Simulation summary

1. Ti2SnN [R-3m], on the lattice of Ti2GeN: r2SCAN density of electronic states g(E) within roughly 0.2 eV on either side of the Fermi level 0.758 states/eV per atom, mean Fermi speed 3.675 10⁵ m/s